Computed values

compound & case & theory & remark & core-level Mo 3d5/2 binding energy (from the Fermi level, calibrated to one measured line) [eV] & core-level Mo 3d5/2 binding-energy shift (relative to the substrate's own line) [eV] & initial-state part of the Mo 3d5/2 shift (relative to the substrate's own line) [eV] & final-state (screening) part of the Mo 3d5/2 shift (relative to the substrate's own line) [eV] \\
\hline
O-covered Mo(110) (0.50 ML, threefold sites, 2×1) & surface Mo atom (bonded to O and 10 Mo, and to O of the adsorbate; 1.1 Å below the adsorbate-free surface's top heavy atom) beside intact adsorbed HCOOH, adsorbed at an areal density of 0.89/nm² & r2SCAN ΔSCF on r2SCAN+rVV10 geometries & at best metastable, as a reacted form is lower & 228.18 & 0.28 & 0.42 & -0.14 \\